Simulation summary

Task: estimate the DFT-r2SCAN result for SnZrO4 in Cmmm.
Answer: STH level depth 1.45 eV, EST(h⁺) 0.34 eV and STH level depth on oxygen 1.45 eV

Task: estimate the DFT-r2SCAN result for V6GdGe6 in P6/mmm.
Answer: formation energy per atom -0.45 eV/atom